r2SCAN+D3(BJ)-ATM+SOC predicts that the (11-20) surface of BaYPt2P2 [P-3m1] (8.2 Å film) (remark: doubtful) has a density of states within about 0.2 eV of the Fermi energy of 0.661 states/eV per atom.
GW (G0W0@r2SCAN) predicts that a neutral Zr vacancy in Tl2ZrS3 [P21/m] (24-atom cell) has a calculated widest DOS gap near the Fermi level E_F of 1.082 eV and a calculated E_LUMO − E_HOMO of 1.082 eV.
HSE06 gives Cu3Ag4AuAl [Cm] a formation energy from the elements of -0.03 eV atom⁻¹.
PBEsol predicts that the (110) face of half-Heusler ErNiSb (thickness t = 8.8 Å) has a net spin moment of 0.93 Bohr magnetons per atom.
MACE-MPA-0 (machine-learned potential) gives CdZn2HgS3Se [P1] a cell volume per atom of 24.1 Å³ per atom.
HSE12s gives Ti on the Ir site (Ti_Ir) in Cu3Au-type VIr3 (1 in every 24 substituted) a density of states within about 0.4 eV of the Fermi energy of 0.391 states/eV per atom.
rSCAN predicts that a neutral vacancy on the Si sublattice (VSi) (site 2 of 5) in Si4C [C2] (40-atom supercell, Si-rich conditions) (remark: doubtful: it includes the strain energy of another functional's geometry) has a formation enthalpy of 3.27 eV.
r2SCAN+SOC predicts that the (10-10) face of Sc4RuZnGa2 [R-3m] (thickness t = 5.3 Å) (remark: doubtful: it includes the strain energy of another functional's geometry) has a surface energy γ of 1.62 J/m².
HSE12s gives a neutral vacancy on the Pd sublattice (v_Pd) (site 2 of 5) in VCrPd14 [P4/mmm] (calculated in a cell of 32 atoms) (remark: doubtful: the run may have ended in a false, metastable or unconverged electronic or spin state) a density of states within about 0.4 eV of the Fermi energy of 0.434 states/eV per atom, a spin polarization ratio near the Fermi energy of 47.82 %, a net spin magnetization integrated over the cell of 5.114 Bohr magnetons and a maximum local spin moment of 3.768 Bohr magnetons.
r2SCAN gives the (001) face of YRe4Si2 [P4_2/mnm] (thickness t = 6.2 Å) an average nearest-neighbor distance of 2.504 angstrom, an extent of the slab's atomic coordinates along the surface normal of 4.324 angstrom and a closest atom–atom distance of 2.382 angstrom.
r2SCAN gives Ti6CuRhPt4 [I4/mmm] a cell volume per atom of 15.0 Å³ per atom.
LDA predicts that SrPd2GaSn [P4/nmm] has a density of states within about 0.2 eV of the Fermi energy of 0.570 states/eV per atom.
HSE06 gives the (010) face of ordered Cd0.5Zn0.5O [Pna2_1] (thickness t = 3.4 Å) an average nearest-neighbor distance of 1.894 angstrom, an extent of the slab's atomic coordinates along the surface normal of 1.926 angstrom and a closest atom–atom distance of 1.820 angstrom.
SCAN+rVV10 predicts that a neutral vacancy on the Fr sublattice (VFr) in FrYO2 [P6_3/mmc] (calculated in a cell of 32 atoms) has a net spin magnetization integrated over the cell of 0.941 Bohr magnetons and a maximum local spin moment of 0.065 Bohr magnetons.
HSE06 predicts that Ag on the Cu site (AgCu) in LaYPdCu [F-43m] (1 in every 8 substituted) has a density of states within about 0.4 eV of the Fermi energy of 0.588 states/eV per atom.
HSE06 predicts that Ta on the Hf site (TaHf) in Cu2HfP2 [P-3m1] (1 in every 6 substituted) has a substitution energy of 2.23 eV.